First-principles data

With DFT-HSE06, we obtain for Au replacing Al (AuAl) in AlN (charge +2, spin 1, about C3v symmetry, nucleus: N with 4 Al at 1.91 to 2.13 Å, 3.03 Å from the atom with the most spin) a principal component of A(¹⁴N) with the smallest absolute value of 0.55 MHz, a ¹⁴N A-tensor eigenvalue of intermediate magnitude of 0.55 MHz, a principal ¹⁴N hyperfine coupling constant of largest magnitude of 1.07 MHz and a core-polarization contribution to the ¹⁴N isotropic hyperfine coupling constant of -0.70 MHz.

With DFT-HSE06, we obtain for Cd on Ga's site next to Mg on Ga's site in wurtzite GaN (space group P63mc) (charge -1, spin 1/2, about Cs symmetry, nucleus: N with 3 Ga at 1.91 to 1.92 Å and 1 Mg at 2.05 Å, 3.11 Å from the atom with the most spin) a principal component of A(¹⁴N) with the smallest absolute value of 1.78 MHz, a ¹⁴N A-tensor eigenvalue of intermediate magnitude of 1.78 MHz, a principal ¹⁴N hyperfine coupling constant of largest magnitude of 10.2 MHz and a core-polarization contribution to the ¹⁴N isotropic hyperfine coupling constant of -2.72 MHz.

With DFT-HSE06, we obtain for Si on B's site next to a vacancy of B in h-BN (space group P63/mmc) (at the measured lattice, charge -3, spin 1/2, about C1 symmetry, nucleus: N with 2 B at 1.41 to 1.45 Å and 1 Si at 1.71 Å, 1.71 Å from the atom with the most spin) a principal component of A(¹⁴N) with the smallest absolute value of 3.61 MHz, a ¹⁴N A-tensor eigenvalue of intermediate magnitude of 3.75 MHz, a principal ¹⁴N hyperfine coupling constant of largest magnitude of 9.26 MHz and a core-polarization contribution to the ¹⁴N isotropic hyperfine coupling constant of -1.51 MHz.

With DFT-HSE06, we obtain for Se replacing N (SeN) in beta-Si$_3$N$_4$ (charge -2, spin 1/2, on the N site with 3 Si at a mean 1.74 Å, about C1 symmetry, nucleus: N with 3 Si at 1.71 to 1.79 Å, 1.79 Å from the atom with the most spin) (remark: this charge is never the stable one) a principal component of A(¹⁴N) with the smallest absolute value of 38.7 MHz, a ¹⁴N A-tensor eigenvalue of intermediate magnitude of 39.3 MHz, a principal ¹⁴N hyperfine coupling constant of largest magnitude of 47.9 MHz and a core-polarization contribution to the ¹⁴N isotropic hyperfine coupling constant of -1.92 MHz.